Calculated properties

Within transition-state theory on rev-vdW-DF2//r2SCAN+rVV10 (no better than guessing on published processes), the initial uptake of RuO4 with no inhibitor on bare Ru(0001) versus amorphous Si3N4 with 4.3 F and 4.3 NH per nm² (10 Pa precursor partial pressure) (remark: this method missed its lab check on sticking probabilities; first steps on ideal surfaces, not a film's selectivity; one patch of a glass that a learned potential made; the slab has a lower form; this approach missed its lab check on selectivity; uptake on Ru(0001) may be too high; uptake on fluorinated Si3N4 may be too high) is found to have a log10 of the uptake rate on Ru(0001) over that on fluorinated Si3N4 (150 °C) of 11.6, a log10 of the uptake rate on Ru(0001) over that on fluorinated Si3N4 (250 °C) of 10.2 and a log10 of the uptake rate on Ru(0001) over that on fluorinated Si3N4 (350 °C) of 9.9.